Computed values

Crystal  Case  Functional  Remark  Result
Si  Cr–C defect pair (Cr_i–C_Si), charge 0, Cs symmetry, local vibrational mode: the highest of 2 found about its light atoms  HSE06 at r²SCAN's lattice  further local modes may be missing  harmonic wavenumber (64-site cell, one k-point) 735 cm-1
alpha-quartz SiO2  C–B defect pair (C_O–B_Si), charge +1, C1 symmetry, local vibrational mode: the 3rd highest of 4  RPBE at r²SCAN's lattice  its lab check passed, but had no case like this  harmonic wavenumber 1272 cm-1